First-principles data

Ga₃Pd₅Sr₂ [Ibam]; r²SCAN; resistivity times mean free path along worst axis: 34.6 ×10⁻¹⁶ Ω m²
C₄H₂F₂N₂O₃ [P2₁2₁2₁]; r2SCAN+rVV10; mean Bader basin volume (C): 4.4 Å³; mean Bader basin volume (H): 2.5 Å³; mean Bader basin volume (O): 17.5 Å³; mean Bader basin volume (N): 13.7 Å³; mean Bader basin volume (F): 14.6 Å³
Rh4Ir2Pt3 [C2/m]; r²SCAN; calculated band gap: 0.0 eV
C₂Ga₂TaV₃ [P3m1]; r²SCAN; interband ε2 (0.5 eV): 32; interband ε2 (0.75 eV): 30; interband ε2 (1 eV): 32; interband ε2 (1.25 eV): 21; interband ε2 (1.5 eV): 18; interband ε2 (2 eV): 19
dipalladium trioxide (Pd₂O₃) [Cmmm]; r²SCAN; absorption of a small sphere in water (400 to 700 nm): 17 μm²/μm³; absorption of a small sphere in water (700 to 1350 nm): 4.3 μm²/μm³
Na4TcO5 [P-1]; r2SCAN shifted to the HSE06 gap; refractive index at long wavelengths: 2.18; electronic permittivity: 4.77; refractive index at 589 nm: 2.29; birefringence at long wavelengths: 0.212; birefringence at 589 nm: 1.395; onset of direct absorption at 1 per μm: 1.89 eV
Mn3FeIr4 [Pmmm]; r²SCAN; states at Fermi level with spin-orbit coupling: 0.66 per eV per atom; cohesive energy with spin-orbit coupling: 5.36 eV/atom
Cu₂O₉PbSe₃ [P-1]; r2SCAN+U; magnetic moment: 0.0 μB/atom
Ga₁₀O₂₀Sr₃Ti [C2/m]; HSE06; calculated least direct gap: 4.61 eV; calculated band gap with spin-orbit coupling: 4.58 eV
OSeSrZn [Pnma]; r²SCAN; formation energy: -2.0 eV/atom
inverse Heusler AlCoFe₂; r²SCAN; site moments (Co): 1.51 μB; site moments (Al): -0.10 μB
LiCa3Bi2H [Pnma]; r2SCAN+rVV10; energy above hull: 0.0 meV/atom; cohesive energy: 3.21 eV/atom; density: 5.22 g/cm³; formation energy with spin-orbit coupling: -0.946 eV/atom
Sr2PbO4 [Pbam]; r²SCAN; field gradient Vzz (Sr): -6.78 ×10²¹ V/m²; field gradient's asymmetry (Sr): 0.18; quadrupole coupling size (Sr): 50.0 MHz; highest NQR line (Sr): 8.31 MHz; field gradient Vzz (Pb): -30.1 ×10²¹ V/m²; field gradient's asymmetry (Pb): 0.70
CoGa₅Ta [P4/mmm]; r²SCAN; states at the Fermi level: 0.37 per eV per atom
Al₃Hf₃NiZn₂ [P-62m]; r²SCAN; colour CIELAB (L*): 79; colour CIELAB (a*): -1; colour CIELAB (b*): 3; colour CIELAB (C*): 3
CaCuAu3 [I4mm]; r²SCAN; colour CIELAB (L*): 79; colour CIELAB (a*): 4; colour CIELAB (b*): 7; colour CIELAB (C*): 8
CoHf₂Ir [P4/mmm]; r²SCAN; site moments (Hf): -0.03 μB; site moments (Co): 1.67 μB; site moments (Ir): 0.17 μB
Br₆CsRe [C2/c]; r2SCAN+rVV10; sizes of spin moments (with spin-orbit coupling, Re): 1.37 μB; net spin moment (with spin-orbit coupling): 1.95 μB per formula unit
In₂PoS₄ [I4/m]; r2SCAN+rVV10; electron effective mass: 0.34 m_e
Hf₂IrV₃ [R-3m]; r²SCAN; plasma frequency: 3.12 eV; rms Fermi velocity: 3.95 ×10⁵ m/s; resistivity times mean free path: 21.6 ×10⁻¹⁶ Ω m²; lowest plasma frequency: 2.98 eV; highest plasma frequency: 3.38 eV; resistivity times mean free path along best axis: 18.8 ×10⁻¹⁶ Ω m²
Rb3Cd2MnBr9 [P-3m1]; r2SCAN+U+rVV10; energy above hull: 42 meV/atom; density: 4.38 g/cm³
Ba₂Ga₃Ge₄Pd [P-4m2]; r²SCAN; mean Bader charge (Ba): 1.25 e; mean Bader charge (Pd): -0.61 e; mean Bader charge (Ga): 0.03 e; mean Bader charge (Ge): -0.50 e
platinum digermanide (PtGe₂) [P-1]; r²SCAN; formation energy: -0.2 eV/atom
F₆RuY [R-3]; r²SCAN; bulk over shear modulus: 0.68; longitudinal sound speed: 2.88 km/s; transverse sound speed: 2.03 km/s; mean sound speed: 2.20 km/s; Debye temperature: 264 K; minimum lattice thermal conductivity: 0.63 W/(m K)